Crystal, Space group, Theory, Remark, Energy of mixing from AgCd2AlS4 and AgHg2AlS4 in the Ama2 structure [meV/atom]
Ag2CdHg3Al2S8, C2, DFT (LDA), doubtful: it includes the strain energy of another functional's geometry, 0.670